First-principles data

Task: estimate the HSE06 result for ZrTe (P-6m2) (after r2SCAN structural relaxation) (remark: its Fermi surface is small, so slight doping could change this greatly).
Answer: average Fermi velocity 4.11 ×10⁵ m/s